Nd6IrBr10 in P-1, No. 2; r²SCAN+rVV10; heat of formation -1.88 eV atom⁻¹
Ce2Th3PuP6 in C2/m, No. 12; DFT (r2SCAN); heat of formation -1.73 eV atom⁻¹